InGaZnO4 (No. 10), vacant zinc site complexed with a tin substitutional on indium, Ga and Zn ordered in rows, charge 0, spin 1/2, on the In site with 6 O at a mean 2.19 Å, about C1 symmetry, nucleus: In with 6 O at 2.13 to 2.24 Å, 3.3 Å from the atom with the most spin; r2SCAN on HSE06 geometries (remark: this charge is never the stable one); quadrupole coupling eQVzz/h of ¹¹⁵In: 193 MHz; net spin on the atom (in its Voronoi cell): -0.001 electrons